Simulation summary

* ZrVNi₄(100) surface (C2/m), t_film = 15.5 Å: DFT-LDA (remark: doubtful: it includes the strain energy of another functional's geometry) γ_surf 2.66 J/m^2
* Li₂GaAlO₄(010) surface (C2/m), t_film = 7.2 Å: PBEsol+D3(BJ) (remark: doubtful: it includes the strain energy of another functional's geometry) γ_surf 2.40 J/m^2
* CdZn₂Te₃(100) surface (I-4m2), t_film = 4.4 Å: r2SCAN meta-GGA γ_surf 0.24 J/m^2
* rosiaite-type SrSb₂O₆(10-11) surface, t_film = 14.0 Å: MACE-MPA-0 (machine-learned potential) γ_surf 0.88 J/m^2
* Al₃Ni(111) surface (Pm-3m), t_film = 6.7 Å: DFT (PBEsol) (remark: doubtful: it includes the strain energy of another functional's geometry) γ_surf 0.88 J/m^2
* zinc blende GaP(110) surface, t_film = 7.7 Å: CHGNet 0.3.0+D3(BJ) (machine-learned potential) γ_surf 0.67 J/m^2 [lab value: surface energy 1.5 J/m² (single crystal, (110) face, indentation bend fracture)]
* InGaNAs(11-20) surface (P3m1), t_film = 7.6 Å: PET-MAD-S 1.6 (machine-learned potential) γ_surf 0.56 J/m^2
* TaSiAs(100) surface (P4/nmm), t_film = 5.3 Å: DFT-LDA (remark: doubtful: it includes the strain energy of another functional's geometry) γ_surf 2.32 J/m^2
* TiIrSi₂(010) surface (Pmc2₁), t_film = 9.3 Å: DFT (PBEsol) γ_surf 1.84 J/m^2
* Li4C2PN3 (Amm2), (110) surface, 8.0 Å film: DFT (PBEsol) γ_surf 0.13 J/m^2
* Sn2CGe (P3m1), (11-20) surface, 7.9 Å film: SCAN (remark: doubtful: it includes the strain energy of another functional's geometry) γ_surf 0.49 J/m^2
* CsKF2 (P4/mmm), (110) surface, 8.8 Å film: RPBE (remark: doubtful: it includes the strain energy of another functional's geometry) γ_surf 0.03 J/m^2